Simulation summary

When the 180° domain wall on (010) in polar orthorhombic (Pca21) HfO2 (with the tetragonal pattern kept and the polar layers shifted by half a cell, strained across the polar axis by 0% along a and -3% along b) is calculated with r2SCAN+rVV10, the average length of the bonds formed by Hf within a ferroelectric domain is 2.131 Å, the average bond length of Hf at the domain wall is 2.167 Å and the d_mean(Hf) at the domain-wall-motion transition state is 2.117 Å. When the (110) 180° domain wall in orthorhombic Pca21 Hf₀.₅Zr₀.₅O₂ (with the tetragonal pattern kept and the polar layers in register, cations ordered in planes that alternate along b) is calculated with r2SCAN+rVV10, the average length of the bonds formed by Hf within a ferroelectric domain is 2.144 Å, the average length of the bonds formed by Zr within a ferroelectric domain is 2.160 Å, the average bond length of Hf at the domain wall is 2.171 Å, the average bond length of Zr at the domain wall is 2.186 Å, the d_mean(Hf) at the domain-wall-motion transition state is 2.190 Å and the d_mean(Zr) at the domain-wall-motion transition state is 2.202 Å. We ran r2SCAN+rVV10 on the (100) 180° domain wall in orthorhombic Pca21 Zr₀.₇₅Hf₀.₂₅O₂ (with the tetragonal pattern kept and the polar layers in register, cations ordered with one Hf in each 12-atom cell) and found that its average length of the bonds formed by Hf within a ferroelectric domain is 2.144 Å, its average length of the bonds formed by Zr within a ferroelectric domain is 2.160 Å, its average bond length of Hf at the domain wall is 2.139 Å, its average bond length of Zr at the domain wall is 2.156 Å, its d_mean(Zr) at the domain-wall-motion transition state is 2.155 Å and its d_mean(Hf) at the domain-wall-motion transition state is 2.205 Å. We ran r2SCAN+rVV10 on the (010) 180° domain wall in orthorhombic Pca21 Hf₀.₈₇₅Zr₀.₁₂₅O₂ (opposite tetragonal pattern on the two sides, polar layers in registry, local Pbca structure, one random alloy configuration, 168-site supercell) and found that its average length of the bonds formed by Hf within a ferroelectric domain is 2.144 Å, its average length of the bonds formed by Zr within a ferroelectric domain is 2.157 Å and its average bond length of Hf at the domain wall is 2.142 Å. We ran r2SCAN+rVV10 on the 180° domain wall on (010) in polar orthorhombic (Pca21) Hf0.964Si0.036O2 (with the tetragonal pattern reversed and the polar layers in register, which is locally Pbca, one random arrangement of 168 sites) and found that its average length of the bonds formed by Hf within a ferroelectric domain is 2.142 Å, its average length of the bonds formed by Si within a ferroelectric domain is 1.865 Å and its average bond length of Hf at the domain wall is 2.144 Å. We ran r2SCAN+rVV10 on the (010) 180° domain wall in orthorhombic Pca21 Hf₀.₈₂₁Ti₀.₁₇₉O₂ (opposite tetragonal pattern on the two sides, polar layers in registry, local Pbca structure, one random alloy configuration, 168-site supercell) and found that its average length of the bonds formed by Hf within a ferroelectric domain is 2.140 Å, its average length of the bonds formed by Ti within a ferroelectric domain is 2.056 Å and its average bond length of Hf at the domain wall is 2.140 Å. When the 180° domain wall on (010) in polar orthorhombic (Pca21) Hf0.986Si0.014O2 (with the tetragonal pattern kept and the polar layers in register, one random arrangement of 216 sites) is calculated with r2SCAN+rVV10, the average length of the bonds formed by Hf within a ferroelectric domain is 2.144 Å, the average length of the bonds formed by Si within a ferroelectric domain is 1.781 Å and the average bond length of Hf at the domain wall is 2.163 Å.